First-principles data

GaAlSb2 in R3m, +2.4% biaxial strain in the (0001) plane by CAM-B3LYP → calculated smallest direct gap 2.620 eV
TiW3S5Te3 in P3m1 by SCAN → density of states within about 0.4 eV of the Fermi level 0.258 states/eV per atom
Ga3BN2P2 in #6 by r2SCAN meta-GGA → volume 13.6 Å³ per atom
Hf3SSe2Te3 in #156 by rev-vdW-DF2 → density of states within about 0.2 eV of the Fermi level 0.196 states/eV per atom